crystal  space group  system  theory  result
(110)-oriented SnNiZr$_{10}$Sb$_{4}$ surface  I422  no spin  r²SCAN  vacuum work function 3.88 eV
V$_{4}$MgSe$_{8}$  F$\bar{4}$3m  -  r²SCAN  absorption length at 30.4 nm (TDDFT) 110.2 nm; absorption length at 58.4 nm (TDDFT) 18.5 nm; R(30.4 nm) from TDDFT 0.08 %; R(58.4 nm) from TDDFT 10.4 %
Mn2CrSbO6  P21/c  -  r²SCAN  incompressibility 194 GPa
MgBiO$_{3}$  R3  -  r²SCAN  density 7.41 g/cm^3; energy above the lowest-energy combination of other phases 76 meV atom⁻¹; atomization energy per atom 4.28 eV per atom
Cu$_{2}$CaSiSe$_{4}$  I$\bar{4}$2m  -  HSE  theoretical smallest direct gap 2.49 eV
Zr$_{2}$N$_{2}$S  P6$_{3}$/mmc  -  strained cells' levels (r²SCAN, without spin-orbit coupling)  deformation potential Ξ of the conduction band 1.6 eV
(110)-oriented FeV$_{3}$ surface  Pm$\bar{3}$n  no spin  GGA-PBEsol  vacuum work function 4.15 eV
ZnSrPF  P4/nmm  -  HSE06 with spin-orbit coupling where it matters, over all directions  electron effective mass m* 0.27 m_e